DFT results

Compound	Space group	Case	Method	Strain perpendicular to the (001) plane [%]
intermetallic Fe2Co3Ni3	P4mm	(001)-plane biaxial strain: +1.5%	PBEsol	-1.815